Simulation summary

Within PET-OMat-S (machine-learned potential), CoPtIr2Si5 (P3m1) is found to have a ΔH_f of -0.4 eV/atom. Within HSE06+D3, triclinic Se2S (P1) ((001) plane strained biaxially by -3.6%) is found to have a lattice parameter a of 5.635 Å, a lattice constant b of 5.669 Å, a lattice constant c of 5.996 Å, a ρ_calc of 3.390 g/cm³, a nearest-neighbor distance averaged over all atoms of 2.207 Å and a minimum first-shell coordination distance d_min of S of 2.181 Å. Within HSE06, orthorhombic UWB4 (uranium tungsten boride) (Cmmm) ((001) plane strained biaxially by +2%) is found to have an electronic density of states near the Fermi level (within about 0.4 eV) of 0.275 states/eV per atom and a spin polarization ratio near the Fermi energy of -5.92 %. Within HSE06, trigonal HgZn3Se3Te (P3m1) is found to have a calculated bandgap of 0.2 eV.